DFT results

Crystal & Functional & Remark & Activation energy for adatom hopping on the upper terrace [eV] & hop barrier for an adatom attached at the step's foot, moving along the step [eV] & Downhill hopping barrier across the step, from the upper edge [eV] & Ehrlich–Schwoebel barrier for hopping (step-descent saddle energy minus terrace saddle energy) [eV] & Push-out barrier for step descent, from the upper edge [eV] & ES barrier for descent by exchange, E$_{saddle}$(step) − E$_{saddle}$(terrace) [eV] \\
\hline
a single In adatom at a close-packed step of Al(100) & RPBE & the same calculation in r2SCAN+rVV10 missed its lab check on barriers & 0.227 & 0.113 & 0.421 & 0.149 & 0.774 & 0.502 \\
single adatom of Ir at a step of type A (square microfacet) on Os(0001) & DFT-PBEsol & the same calculation in r2SCAN+rVV10 missed its lab check on barriers & 0.798 & 1.506 & 0.768 & -0.325 & 1.056 & -0.038 \\
single Bi adatom at a close-packed step on vicinal Pt(100) & DFT-PBEsol & the same calculation in r2SCAN+rVV10 missed its lab check on barriers & 1.056 & 0.509 & 1.195 & 0.220 & 1.488 & 0.513 \\
a single Al adatom at a B step (with a triangular microfacet) of Pd(111) & RPBE & the same calculation in r2SCAN+rVV10 missed its lab check on barriers; the adatom is metastable, as it's lower once it enters or rearranges the surface; the slab's magnetism may be an artefact & 0.148 & 0.272 & 0.555 & 0.422 & 0.069 & -0.064 \\
a single Mn adatom at an A step (with a square microfacet) of Au(111) & r2SCAN+rVV10 & this method missed its lab check on barriers & 0.076 & 0.504 & 0.339 & 0.256 & 0.017 & -0.065 \\